Computed values

RS-DDH predicts that I1 O6 Sr2 Tl1 [#146] has a calculated minimum direct band gap of 4.662 eV.
HSE06 gives Cd1 Ge2 O4 Zn1 [#6] a calculated density of 5.366 g/cm3, a mean nearest-neighbour distance of 1.934 Å, a lattice parameter a of 4.943 Å, a b of 3.017 Å, a unit-cell parameter c of 8.037 Å and an interaxial angle β in the conventional cell of 91.89 °.
SCAN+rVV10 gives In1 N4 Sc1 Y2 [#47] a hole effective mass (harmonic mean over directions) of 0.440 m_0.
vdW-DF-cx predicts that Al5 Hf1 [#65] (under uniaxial strain of +2% in the [001] direction) has an average volume per atom of 17 Å^3/atom.